Simulation summary

1. an adatom of Ni on free-standing monolayer GaS: r2SCAN+rVV10 (remark: not checked against measurements) neutral-state formation energy with face-centred cubic nickel as the reference phase 1.92 eV
2. α-Al2O3 [R-3c], C on O's site next to Ga on Al's site, charge -1, C1 symmetry: DFT-r2SCAN C-Ga bond distance at the defect site 1.853 Å, total magnetic moment (spin contribution) 1 Bohr magnetons
3. first intermediate in the aqueous cleavage of the Si-N bond of Si(OH)3-N(SiH3)2 (a cluster model of silicon nitride) by HO2⁻ (keeping its O-O bond), 3 further explicit waters, etchant at 1 mol/L, associative path; at this point: adduct: B3LYP-D4/C-PCM length of the Si–N bond to the leaving group 1.763 Å
4. Al (aluminum) [Fm-3m], under a constant hydrostatic pressure of 8 GPa, in shear on (111) along [11-2], other stresses relaxed, stress and strain counted from the hydrostatic state: RPBE (remark: past the first instability in r2SCAN) shear component of the Cauchy stress at an imposed shear strain of 17.5% 4.29 GPa, shear component of the Cauchy stress at an imposed shear strain of 19% 4.34 GPa, shear component of the Cauchy stress at an imposed shear strain of 21% 4.26 GPa, shear component of the Cauchy stress at an imposed shear strain of 24.5% 3.78 GPa
5. splitting of chemisorbed SiCl3F into adsorbed SiCl2F and a chlorine adatom on Si-terminated Mo5Si3(110): harmonic transition-state theory on optB88-vdW//rev-vdW-DF2 (remark: the same calculation in rev-vdW-DF2 missed its lab check on barriers) log10 of the forward rate constant in s⁻¹ at 200 °C 5.5, log10 of the forward rate constant in s⁻¹ at 300 °C 6.7, log10 of the forward rate constant in s⁻¹ at 400 °C 7.5, 300 °C reverse rate constant per site at unit coverages, log10(k/s⁻¹) -5.3, reactive sticking coefficient at 300 °C (log10) -5.5
6. amorphous oxide with a metal composition of In:Ga:Zn = 1:3:6, O atom (neighbours Zn at 1.85 Å (which has 3 O), Zn at 1.90 Å (4 O), Zn at 1.94 Å (4 O); 2.81 Å from the defect) at an O vacancy (charge 0; the missing O was bonded to 1 In, 1 Ga and 1 Zn; nearest metals Ga at 1.7 Å, In at 1.8 Å, Zn at 2.5 Å, Zn at 3.3 Å and Zn at 3.5 Å): LAK with a full core hole on r2SCAN geometries (remark: such values missed their lab check; a learned potential made the glass) oxygen K-edge absorption threshold shift ΔE relative to the same atom in the absence of the defect -0.41 eV, O K-edge XAS centroid shift vs. the same atom in the defect-free structure -0.03 eV
7. ScBr2(ads) → ScBr(ads) + Br(ads) on Al3Sc(111) with mixed Al/Sc termination: rev-vdW-DF2 (remark: this method missed its lab check) activation energy from the adsorbed reactant 0.92 eV
8. C54 TiSi2 with S substituted on Si sites at the (101) twin boundary, one solute atom per 0.80 nm², with a the shortest axis and c the longest: RPBE (remark: not checked against measurements) change in ideal work of separation per segregant atom, Rice-Wang thermodynamic model, segregant at its most favourable site on either fracture surface (negative if embrittling) -2.10 eV
9. ScPdGa [Pnma], r2SCAN structure, axes b < a < c: DFT-r2SCAN ⟨vF⟩ 5.73 ×10⁵ m/s
10. amorphous oxide with a metal composition of In:Ga:Zn = 2:1:1, O atom (bonded to 2 In, 1 Ga and 1 Zn at 1.90 to 2.29 Å), defect-free, quenched sample 3: r2SCAN with semicore states (remark: such values missed their lab check; a learned potential made the glass) ¹⁷O quadrupolar coupling constant C_Q -2.98 MHz
11. CO_ad on the mixed Co–Si termination of CoSi(100) already covered by Si adatoms at an areal density of 15.4 nm⁻², 1.17 nm² cell: rev-vdW-DF2 Bader net charge Q_ads -1.19 e, change in surface work function after adsorption 0.38 eV, wavenumber of the stiffest harmonic adsorbate mode 1661 cm⁻¹
12. an adlayer of chd on Ru(0001), 1.59 nm² cell, chd: 1,3-cyclohexadiene: RPBE//rev-vdW-DF2 (remark: not checked against measurements; lies above a mixture of thinner and denser layers in rev-vdW-DF2) mean adsorption energy (per adsorbate, negative for favorable adsorption) at a surface density of 3.1 nm⁻² 0.18 eV
13. 0.25 ML O(fcc)/Ir(111)-(2×2), F atom (bonded to Ir of the surface; one of 3 alike) of reacted ClF3 (split into Cl (on Ir) and 3 × F (on Ir)), coverage 0.98 per nm²: PBEsol ΔSCF on r2SCAN+rVV10 geometries (remark: its lab check passed, but had no case like this; other products may be lower) Fermi-referenced F 1s XPS binding energy calibrated to a single measured peak 682.07 eV
14. gaseous tris(ethylcyclopentadienyl)yttrium (Y(EtCp)3), C atom (bonded to 3 C and Y; one of 3 alike), isolated molecule: RPBE ΔSCF on r2SCAN+rVV10 geometries (remark: its lab check passed, but lacked some of these elements) C 1s BE (vs. E_vac, one-point calibration to experiment) 289.43 eV, ΔEB(C 1s) relative to C bound to 4 H in CH4(g) -1.41 eV
15. amorphous InGaZnO4, O atom (of those within 4 Å) whose 1s level changes most at an O vacancy (charge +2): r2SCAN with a full core hole (remark: such values missed their lab check; a learned potential made the glass; some sites include a lasting rearrangement of the glass) center of gravity of the O K-edge absorption from 528 to 548 eV (mean of the 9 sites coordinated to 1 In, 1 Ga and 2 Zn, with 1 eV broadening, energy scale calibrated to the measured ZnO peak) 538.40 eV, centroid of the O K-edge X-ray absorption spectrum from 528 to 548 eV, broadened by 1 eV, aligned to the experimental peak of ZnO and averaged over the 3 O sites coordinated by 1 In and 2 Zn 538.50 eV, E_onset(defect) − E_onset(defect-free) for the O K edge of the same atom, averaged over 64 sites -0.04 eV, edge-onset shift ΔE in the O K-edge absorption spectrum versus the same atom in the defect-free host, lowest of 64 sites -0.93 eV, O K-edge absorption onset shift relative to the same atom without the defect, maximum over 64 sites 1.02 eV, standard deviation (1σ) of the O K-edge absorption onset shift over 64 sites 0.34 eV
16. HfSiO4 [I41/amd], N on O's site, charge 0, spin 1/2, about Cs symmetry, nucleus: Si with 3 O at 1.62 Å and 1 N at 1.71 Å, 1.71 Å from the atom with the most spin: DFT-HSE06 (remark: the isotropic part lacks core polarization) ²⁹Si HFC Axx (principal value of smallest magnitude) 32.8 MHz, middle principal silicon-29 HFC value by magnitude 33.7 MHz, largest-magnitude principal value of the ²⁹Si hyperfine tensor 36.4 MHz